Computed values

PET-OMat-S (machine-learned potential) run on AgCuSn [F4̄3m, no. 216] (remark: without LO-TO splitting) finished: highest-frequency Γ mode without LO–TO splitting = 172 1/cm
DFT-PBEsol run on marcasite-type RuSb₂ (remark: without LO-TO splitting) finished: highest-frequency Γ mode without LO–TO splitting = 249 1/cm
EAM (force field) run on gamma-TiAl [P4/mmm, no. 123], under 8 GPa pressure (remark: without LO-TO splitting) finished: highest-frequency Γ mode without LO–TO splitting = 463 1/cm
DFT-PBEsol run on alpha-B, biaxial ε∥ = -2%, (0001) plane (remark: without LO-TO splitting) finished: highest-frequency Γ mode without LO–TO splitting = 1210 1/cm
DFT-PBEsol run on SrZn₅ [P6/mmm, no. 191] (remark: without LO-TO splitting) finished: highest-frequency Γ mode without LO–TO splitting = 218 1/cm
PET-OMAD-S (machine-learned potential) run on Mo₃Cu [Pm3̄m, no. 221] (remark: without LO-TO splitting) finished: highest-frequency Γ mode without LO–TO splitting = 251 1/cm
MACE-MPA-0 (machine-learned potential) run on TiTaSi₂ [P4/mmm, no. 123] (remark: without LO-TO splitting) finished: highest-frequency Γ mode without LO–TO splitting = 327 1/cm
DFT-PBEsol run on GaAlP₂ [P3m1, no. 156] (remark: without LO-TO splitting) finished: highest-frequency Γ mode without LO–TO splitting = 436 1/cm
PET-OMAD-S (machine-learned potential) run on SnSi₇ [R3m, no. 160] (remark: without LO-TO splitting) finished: highest-frequency Γ mode without LO–TO splitting = 485 1/cm
PET-OMAD-S (machine-learned potential) run on Ga₂PN [P4̄m2, no. 115] (remark: without LO-TO splitting) finished: highest-frequency Γ mode without LO–TO splitting = 513 1/cm
PBEsol+D3(BJ) run on Ca₂ZnP₂ [I4/mmm, no. 139] (remark: without LO-TO splitting) finished: highest-frequency Γ mode without LO–TO splitting = 435 1/cm
DFT-r2SCAN run on NaTl-type NaIn, +2.4% (001) biaxial strain, out-of-plane dimension fixed (remark: without LO-TO splitting) finished: highest-frequency Γ mode without LO–TO splitting = 165 1/cm